{"formula": "quartz-type germanium(IV) oxide", "case": "aluminum-for-germanium substitution, charge +1, spin 1, about C2 symmetry, nucleus: O with 2 Ge at 1.72 to 1.76 Å, 2.74 Å from the atom with the most spin, mean of 2 alike", "xc": "DD-PBE0 on HSE06 geometries", "isotropic ¹⁷O hyperfine coupling a [MHz]": -2.51, "axial ¹⁷O hyperfine coupling b (A∥ = a + 2b) [MHz]": -2.94, "quadrupole coupling eQVzz/h of ¹⁷O [MHz]": -7.68, "net spin on the atom (in its Voronoi cell) [electrons]": 0.028}
{"formula": "alpha-aluminum(III) oxide", "case": "tantalum interstitial defect, charge -1, spin 1, about C1 symmetry, nucleus: O with 4 Al at 1.82 to 2.14 Å, 3.23 Å from the atom with the most spin", "xc": "HSE06", "remark": "this charge is never the stable one; the ground state is unsure", "isotropic ¹⁷O hyperfine coupling a [MHz]": -22.0, "axial ¹⁷O hyperfine coupling b (A∥ = a + 2b) [MHz]": -2.34, "quadrupole coupling eQVzz/h of ¹⁷O [MHz]": 2.45, "field-gradient asymmetry η": 0.36, "net spin on the atom (in its Voronoi cell) [electrons]": 0.051, "net s spin on the atom (in its PAW sphere) [electrons]": 0.005}
{"formula": "monoclinic hafnium(IV) oxide", "sg": "P21/c", "case": "silicon–silicon defect pair (Si_Hf–Si_Hf), charge -1, spin 1/2, about C1 symmetry, nucleus: O with 1 Si at 1.70 Å and 2 Hf at 2.11 to 2.15 Å, 1.7 Å from the atom with the most spin", "xc": "HSE06", "remark": "this charge is never the stable one", "isotropic ¹⁷O hyperfine coupling a [MHz]": -30.1, "axial ¹⁷O hyperfine coupling b (A∥ = a + 2b) [MHz]": -8.23, "quadrupole coupling eQVzz/h of ¹⁷O [MHz]": 2.44, "field-gradient asymmetry η": 0.78, "net spin on the atom (in its Voronoi cell) [electrons]": 0.048, "net s spin on the atom (in its PAW sphere) [electrons]": 0.004}
{"formula": "cubic yttrium sesquioxide", "case": "hydrogen–nitrogen defect pair (H_i–N_O), charge -1, spin 1/2, about C1 symmetry, nucleus: O with 4 Y at 2.21 to 2.28 Å, 4.42 Å from the atom with the most spin", "xc": "PBEsol on HSE06 geometries", "remark": "this charge is never the stable one", "isotropic ¹⁷O hyperfine coupling a [MHz]": -13.0, "axial ¹⁷O hyperfine coupling b (A∥ = a + 2b) [MHz]": -2.87, "quadrupole coupling eQVzz/h of ¹⁷O [MHz]": -0.89, "net spin on the atom (in its Voronoi cell) [electrons]": 0.058}
{"formula": "monoclinic zirconium(IV) oxide", "sg": "P21/c", "case": "niobium–magnesium defect pair (Nb_Zr–Mg_Zr), charge -2, spin 1/2, about C1 symmetry, nucleus: O with 3 Zr at 2.13 to 2.27 Å and 1 Nb at 2.19 Å, 2.19 Å from the atom with the most spin", "xc": "r2SCAN on HSE06 geometries", "remark": "in a test radical the isotropic part was over 25% off the all-electron value", "isotropic ¹⁷O hyperfine coupling a [MHz]": -2.15, "axial ¹⁷O hyperfine coupling b (A∥ = a + 2b) [MHz]": -3.00}
{"formula": "GaP (gallium monophosphide)", "case": "oxygen–cadmium defect pair (O_P–Cd_Ga), charge -1, spin 1/2, about C3v symmetry, nucleus: O with 3 Ga at 2.05 Å and 1 Cd at 2.43 Å, part of the defect, 2.05 Å from the atom with the most spin", "xc": "r2SCAN on HSE06 geometries", "remark": "this charge is never the stable one; probably depends on the cell's size; in a test radical the isotropic part was over 25% off the all-electron value", "isotropic ¹⁷O hyperfine coupling a [MHz]": -376, "axial ¹⁷O hyperfine coupling b (A∥ = a + 2b) [MHz]": -1.21}
{"formula": "alpha-quartz silicon(IV) oxide", "case": "oxygen–zirconium defect pair (O_i–Zr_Si), charge -1, spin 1/2, about C1 symmetry, nucleus: O with 1 Si at 1.68 Å and 1 Zr at 2.05 Å, part of the defect, 2.04 Å from the atom with the most spin", "xc": "HSE06", "isotropic ¹⁷O hyperfine coupling a [MHz]": -24.2, "axial ¹⁷O hyperfine coupling b (A∥ = a + 2b) [MHz]": -73.0, "quadrupole coupling eQVzz/h of ¹⁷O [MHz]": -4.84, "field-gradient asymmetry η": 0.54, "net spin on the atom (in its Voronoi cell) [electrons]": 0.426, "net s spin on the atom (in its PAW sphere) [electrons]": 0.006}
{"formula": "ZnO (zinc monoxide)", "case": "rhodium-for-zinc substitution, charge 0, spin 3/2, about C3v symmetry, nucleus: O with 4 Zn at 1.96 to 1.98 Å, 4.99 Å from the atom with the most spin, mean of 3 alike", "xc": "HSE06", "isotropic ¹⁷O hyperfine coupling a [MHz]": -0.83, "axial ¹⁷O hyperfine coupling b (A∥ = a + 2b) [MHz]": -0.20, "quadrupole coupling eQVzz/h of ¹⁷O [MHz]": 0.25, "field-gradient asymmetry η": 0.01, "net spin on the atom (in its Voronoi cell) [electrons]": 0.002, "net p spin on the atom (in its PAW sphere) [electrons]": 0.002}
{"formula": "ZrSiO4 (zirconium(IV) silicate)", "sg": "I41/amd", "case": "lanthanum-for-zirconium substitution, charge +1, spin 1, about C1 symmetry, nucleus: O with 1 Si at 1.66 Å and 2 Zr at 2.20 to 2.30 Å, 2.26 Å from the atom with the most spin", "xc": "r2SCAN on HSE06 geometries", "remark": "the defect's images may have set the spin's place; in a test radical the isotropic part was over 25% off the all-electron value", "isotropic ¹⁷O hyperfine coupling a [MHz]": -32.0, "axial ¹⁷O hyperfine coupling b (A∥ = a + 2b) [MHz]": -27.2}
{"formula": "hafnon (hafnium(IV) silicate)", "case": "lanthanum–lanthanum defect pair (La_Hf–La_Hf), charge -1, spin 1/2, about C2h symmetry, nucleus: O with 1 Si at 1.61 Å and 2 La at 2.33 to 2.38 Å, with the most spin, mean of 2 alike", "xc": "DD-PBE0 on HSE06 geometries", "isotropic ¹⁷O hyperfine coupling a [MHz]": -21.0, "axial ¹⁷O hyperfine coupling b (A∥ = a + 2b) [MHz]": -45.0, "net spin on the atom (in its Voronoi cell) [electrons]": 0.275}
{"formula": "MgO (magnesium monoxide)", "case": "hydrogen–titanium defect pair (H_i–Ti_Mg), charge -1, spin 1, about C3v symmetry, nucleus: O with 6 Mg at 2.07 to 2.13 Å, 4.72 Å from the atom with the most spin, mean of 6 alike", "xc": "DD-PBE0 on HSE06 geometries", "isotropic ¹⁷O hyperfine coupling a [MHz]": -0.25, "axial ¹⁷O hyperfine coupling b (A∥ = a + 2b) [MHz]": -0.12, "quadrupole coupling eQVzz/h of ¹⁷O [MHz]": 0.63, "net spin on the atom (in its Voronoi cell) [electrons]": 0.001}
{"formula": "hexagonal La2O3", "sg": "P-3m1", "case": "F on O's site next to Ge on La's site, charge -1, spin 1/2, on the O site with 4 La at a mean 2.39 Å, about C1 symmetry, nucleus: O with 1 Ge at 1.99 Å and 5 La at 2.63 to 2.96 Å, 1.99 Å from the atom with the most spin", "xc": "r2SCAN on HSE06 geometries", "remark": "this charge is never the stable one; in a test radical the isotropic part was over 25% off the all-electron value", "isotropic ¹⁷O hyperfine coupling a [MHz]": -10.1, "axial ¹⁷O hyperfine coupling b (A∥ = a + 2b) [MHz]": -6.49}